DFT results

formula & space group & case & observed & functional & remark & result \\
\hline
AgInOS & P21/c & - & - & GAM & doubtful: this method may have relaxed the cell to another structure than the given one & onset of the high-absorption region (α ≥ 10/μm) 2.821 eV; spectral reflectance at 589 nm 18.51 %; index of refraction n for 589 nm light 2.486; imaginary part of the refractive index at 589 nm 0.226; index of refraction n for 193 nm light 1.742; imaginary part of the refractive index at 193 nm 1.302 \\
Bi2ZnO6 & #58 & at the lattice parameters of NiBi2O6 & - & DFT (r2SCAN) & - & onset of the high-absorption region (α ≥ 10/μm) 1.115 eV; spectral reflectance at 589 nm 26.72 %; index of refraction n for 589 nm light 2.443; imaginary part of the refractive index at 589 nm 1.217; index of refraction n for 193 nm light 1.798; imaginary part of the refractive index at 193 nm 0.654 \\
Ga2GeS5 & #63 & - & - & DFT-PBEsol & - & onset of the high-absorption region (α ≥ 10/μm) 1.812 eV; spectral reflectance at 589 nm 31.09 %; index of refraction n for 589 nm light 3.362; imaginary part of the refractive index at 589 nm 0.700; index of refraction n for 193 nm light 1.911; imaginary part of the refractive index at 193 nm 1.812 \\
BaLuCuTe3 & Cmcm & - & - & hybrid DFT (HSE06) & - & onset of the high-absorption region (α ≥ 10/μm) 3.000 eV; spectral reflectance at 589 nm 26.74 %; index of refraction n for 589 nm light 3.139; imaginary part of the refractive index at 589 nm 0.094; index of refraction n for 193 nm light 1.935; imaginary part of the refractive index at 193 nm 2.152 \\
M'-TaLuO4 & - & - & - & DFT-PBEsol & - & onset of the high-absorption region (α ≥ 10/μm) 4.533 eV; spectral reflectance at 589 nm 16.34 %; index of refraction n for 589 nm light 2.357; imaginary part of the refractive index at 589 nm 0.000; index of refraction n for 193 nm light 2.411; imaginary part of the refractive index at 193 nm 1.045 \\
Zn5OTe4 & #82 & - & - & DFT (r2SCAN) & - & onset of the high-absorption region (α ≥ 10/μm) 2.203 eV; spectral reflectance at 589 nm 29.93 %; index of refraction n for 589 nm light 3.379; imaginary part of the refractive index at 589 nm 0.339; index of refraction n for 193 nm light 1.815; imaginary part of the refractive index at 193 nm 2.150 \\
Mg3BN3 & #123 & under biaxial strain of +2% in the (001) plane, other dimensions fixed & - & HSE12s & - & onset of the high-absorption region (α ≥ 10/μm) 4.737 eV; spectral reflectance at 589 nm 11.81 %; index of refraction n for 589 nm light 2.047; imaginary part of the refractive index at 589 nm 0.032; index of refraction n for 193 nm light 2.279; imaginary part of the refractive index at 193 nm 0.445 \\
B4BiAsSb2 & Amm2 & +0.8% biaxial strain in the (001) plane & - & DFT (r2SCAN) & - & onset of the high-absorption region (α ≥ 10/μm) 2.593 eV; spectral reflectance at 589 nm 35.04 %; index of refraction n for 589 nm light 3.899; imaginary part of the refractive index at 589 nm 0.090; index of refraction n for 193 nm light 1.760; imaginary part of the refractive index at 193 nm 3.240 \\
Cu2SiSe3 & #36 & - & - & hybrid DFT (HSE06) & - & onset of the high-absorption region (α ≥ 10/μm) 2.574 eV; spectral reflectance at 589 nm 26.24 %; index of refraction n for 589 nm light 3.097; imaginary part of the refractive index at 589 nm 0.090; index of refraction n for 193 nm light 2.292; imaginary part of the refractive index at 193 nm 1.619 \\
HfTiFe3As2 & R3m & - & - & hybrid DFT (HSE06) & - & onset of the high-absorption region (α ≥ 10/μm) 2.118 eV; spectral reflectance at 589 nm 48.65 %; index of refraction n for 193 nm light 1.769 \\
Hf4ZrTiN4O6 & Cm & at 2 GPa & - & M06-2X & - & onset of the high-absorption region (α ≥ 10/μm) 6.778 eV; spectral reflectance at 589 nm 11.47 %; index of refraction n for 589 nm light 2.025; imaginary part of the refractive index at 589 nm 0.000; index of refraction n for 193 nm light 2.499; imaginary part of the refractive index at 193 nm 0.000 \\
2H-WTe2 & P63/mmc & at 2 GPa & - & DFT (LDA) & - & onset of the high-absorption region (α ≥ 10/μm) 1.379 eV; spectral reflectance at 589 nm 47.66 %; index of refraction n for 589 nm light 4.896; imaginary part of the refractive index at 589 nm 1.630; index of refraction n for 193 nm light 1.623; imaginary part of the refractive index at 193 nm 2.148 \\
ilmenite-type SnCaO3 & - & shear strain of +0.75% between the [1-100] and [11-20] directions & - & hybrid DFT (HSE06) & - & onset of the high-absorption region (α ≥ 10/μm) 5.380 eV; spectral reflectance at 589 nm 8.822 %; index of refraction n for 589 nm light 1.845; imaginary part of the refractive index at 589 nm 0.000; index of refraction n for 193 nm light 2.200; imaginary part of the refractive index at 193 nm 0.331 \\
tetragonal Ti3Bi4O12 & - & - & Ti3Bi4O12 (phase not stated): refractive index 2.6725 (at 589 nm) & TASK & - & onset of the high-absorption region (α ≥ 10/μm) 4.212 eV; spectral reflectance at 589 nm 18.77 %; index of refraction n for 589 nm light 2.529; imaginary part of the refractive index at 589 nm 0.000; index of refraction n for 193 nm light 2.750; imaginary part of the refractive index at 193 nm 1.587 \\
InSO3H & #2 & at the lattice parameters of InSeO3H & - & DD-r2SCANH & - & onset of the high-absorption region (α ≥ 10/μm) 5.320 eV; spectral reflectance at 589 nm 8.802 %; index of refraction n for 589 nm light 1.844; imaginary part of the refractive index at 589 nm 0.000; index of refraction n for 193 nm light 2.064; imaginary part of the refractive index at 193 nm 0.386 \\
Au3LiNaKP2 & #160 & - & - & DFT (LDA) & - & onset of the high-absorption region (α ≥ 10/μm) 0.896 eV; index of refraction n for 589 nm light 3.022; index of refraction n for 193 nm light 1.179; imaginary part of the refractive index at 193 nm 1.397 \\
4H-SnS2 & P63mc & -2% uniaxial strain along [11-20] & unstrained SnS2 (P-3m1): refractive index 2.16 (along c) & mTASK & - & onset of the high-absorption region (α ≥ 10/μm) 4.125 eV; spectral reflectance at 589 nm 17.93 %; index of refraction n for 589 nm light 2.469; imaginary part of the refractive index at 589 nm 0.000; index of refraction n for 193 nm light 2.628; imaginary part of the refractive index at 193 nm 0.858 \\
TiLi2Ag2S4 & #121 & ε_[001] = +1%, uniaxial & - & DFT-PBEsol & - & onset of the high-absorption region (α ≥ 10/μm) 2.198 eV; spectral reflectance at 589 nm 31.76 %; index of refraction n for 589 nm light 3.557; imaginary part of the refractive index at 589 nm 0.291; index of refraction n for 193 nm light 2.023; imaginary part of the refractive index at 193 nm 0.995 \\
Hf2PbSr3O9 & #164 & - & - & DFT (r2SCAN) & - & onset of the high-absorption region (α ≥ 10/μm) 4.352 eV; spectral reflectance at 589 nm 12.35 %; index of refraction n for 589 nm light 2.084; imaginary part of the refractive index at 589 nm 0.000; index of refraction n for 193 nm light 2.902; imaginary part of the refractive index at 193 nm 0.789 \\
AgLi2F3 & #164 & - & - & LAK & doubtful: the cell isn't fully relaxed & onset of the high-absorption region (α ≥ 10/μm) 4.349 eV; spectral reflectance at 589 nm 6.572 %; index of refraction n for 589 nm light 1.690; imaginary part of the refractive index at 589 nm 0.000; index of refraction n for 193 nm light 1.569; imaginary part of the refractive index at 193 nm 0.570 \\
CuAg3S2 & #88 & biaxially strained by +1.6% in the (001) plane & - & DFT-PBEsol & - & onset of the high-absorption region (α ≥ 10/μm) 1.722 eV; spectral reflectance at 589 nm 41.17 %; index of refraction n for 589 nm light 4.173; index of refraction n for 193 nm light 1.719; imaginary part of the refractive index at 193 nm 1.729 \\
orthorhombic PbCsBr3 & #62 & ε_[010] = -0.8%, uniaxial & - & rSCAN & - & onset of the high-absorption region (α ≥ 10/μm) 4.163 eV; spectral reflectance at 589 nm 12.62 %; index of refraction n for 589 nm light 2.102; imaginary part of the refractive index at 589 nm 0.000; index of refraction n for 193 nm light 1.228; imaginary part of the refractive index at 193 nm 1.480 \\
Sc4P2SbAsO16 & Immm & +2.4% uniaxial strain along [010] & - & DFT-PBEsol & - & onset of the high-absorption region (α ≥ 10/μm) 4.442 eV; spectral reflectance at 589 nm 15.39 %; index of refraction n for 589 nm light 2.288; imaginary part of the refractive index at 589 nm 0.075; index of refraction n for 193 nm light 2.296; imaginary part of the refractive index at 193 nm 0.872 \\
SbN9 & #148 & 1 GPa & - & GW (G0W0@HSE06) & - & onset of the high-absorption region (α ≥ 10/μm) 5.770 eV; spectral reflectance at 589 nm 11.85 %; index of refraction n for 589 nm light 2.050; imaginary part of the refractive index at 589 nm 0.000; index of refraction n for 193 nm light 3.621; imaginary part of the refractive index at 193 nm 0.999 \\